Computed values

According to r2SCAN, BaSrMg6 [Amm2] has a mass density of 2.40 g/cm³.